First-principles data

## Ag2 As2 Eu1 K1 [P-3m1]
PET-OMat-S (machine-learned potential) results
stiffness matrix element C44: 14.13 GPa

## Fe1 Pd3 Zr2 [R-3m]
PET-OMat-S (machine-learned potential) results
stiffness matrix element C44: 46.25 GPa
VRH Poisson's ratio: 0.327
vL (polycrystal): 4.935 km/s
polycrystalline shear wave velocity: 2.500 km/s
θD from elastic constants: 325.2 K

## HfWB [P3m1], on the lattice of HfWC
PET-OMat-S (machine-learned potential) results
stiffness matrix element C44: 83.10 GPa
VRH Poisson's ratio: 0.335
vL (polycrystal): 4.894 km/s
polycrystalline shear wave velocity: 2.438 km/s
θD from elastic constants: 336.7 K

## RuNiAl2 [P4/mmm]
SevenNet-l3i5 (machine-learned potential) results
stiffness matrix element C44: 32.23 GPa
VRH Poisson's ratio: 0.389
vL (polycrystal): 5.795 km/s
polycrystalline shear wave velocity: 2.466 km/s
θD from elastic constants: 352.4 K

## rock-salt ZrC [Fm-3m]
GGA-PBE results
stiffness matrix element C44: 153.6 GPa
measured: C44 159.3 GPa (cubic, single crystal, 298 K)

## ordered Sn0.625Si0.375 [P3m1]
GFN1-xTB (tight binding) results
stiffness matrix element C44: 14.41 GPa

## In1 O6 Sb1 Sr2 [P4/mmm]
MACE-MPA-0+D3(BJ) (machine-learned potential) results
stiffness matrix element C44: 43.29 GPa
VRH Poisson's ratio: 0.274
vL (polycrystal): 5.946 km/s
polycrystalline shear wave velocity: 3.320 km/s
θD from elastic constants: 457.4 K

## Cd1 Hg1 Mg1 Te3 [P3m1]
PET-MAD-S 1.6 (machine-learned potential) results
stiffness matrix element C44: 7.60 GPa
VRH Poisson's ratio: 0.381
vL (polycrystal): 2.958 km/s
polycrystalline shear wave velocity: 1.299 km/s
θD from elastic constants: 133.7 K

## ZrTaAlC [P-3m1]
PET-OMat-S (machine-learned potential) results
stiffness matrix element C44: 106.7 GPa

## Ni3 Si1 [Pm-3m]
GGA-PBEsol results
stiffness matrix element C44: 147.8 GPa
VRH Poisson's ratio: 0.289
vL (polycrystal): 6.989 km/s
polycrystalline shear wave velocity: 3.810 km/s
θD from elastic constants: 580.2 K

## Sr2AsH [P4/mmm]
GGA-PBE results
stiffness matrix element C44: 14.72 GPa
VRH Poisson's ratio: 0.217
vL (polycrystal): 4.206 km/s
polycrystalline shear wave velocity: 2.530 km/s
θD from elastic constants: 278.6 K

## ordered Zr0.5Ti0.5SSe [P3m1]
PBE+D3(BJ) results
remark: doubtful
stiffness matrix element C44: 17.50 GPa
VRH Poisson's ratio: 0.213